Simulation summary

Task: estimate the DFT (LDA) result for a neutral vacancy on the Zn sublattice in CdMg2O5Zn2 [C2] (30-atom supercell, referenced to the pure elements) (remark: doubtful: it includes the strain energy of another functional's geometry).
Answer: formation energy 6.48 eV

Task: estimate the hybrid DFT (HSE06) result for AlInN2 [P4/mmm].
Answer: ρ 6.625 g/cm3, average nearest-neighbor distance ⟨dNN⟩ 2.199 angstrom, average bond length from In to its 6 closest atoms 2.200 angstrom and average bond length from Al to its 6 closest atoms 2.200 angstrom

Q: What does HISS give for neutral B at an interstitial site in Mg3Pd2RhY3 [P31m] (27-site supercell)?
A: The density of states within about 0.4 eV of the Fermi energy is 0.527 states/eV per atom.

Task: estimate the optPBE-vdW result for a neutral vacancy on the Y sublattice in Ni2O7Y2 [Fd-3m] (44-site supercell).
Answer: calculated E_gap (HOMO-LUMO) 0.000 eV

Q: What does r2SCAN+rVV10 give for the (001) surface of Ni3Ti2 [Cmcm] (6.4 Å slab)?
A: The density of states within about 0.2 eV of the Fermi energy is 0.791 states/eV per atom.

Task: estimate the MS-PBEl result for Sc-site Mn (site 3 of 5) in Al3GaSc12 [P4/mmm] (1 of 24 replaced).
Answer: density of states within about 0.4 eV of the Fermi energy 0.916 states/eV per atom, spin polarization near the Fermi level 42.60 %, cell spin magnetic moment 7.838 Bohr magnetons and maximum local spin moment 3.473 Bohr magnetons

Q: What does HSE06+D3(BJ) give for a sheet of BiSbSeTe2 [R-3m] (layer count 1) (remark: doubtful)?
A: The ionisation energy is 5.46 eV.

Task: estimate the HISS result for the (010) surface of K2BaCd2Te4 [C2/m] (6.9 Å film).
Answer: calculated Eg^dir 0.740 eV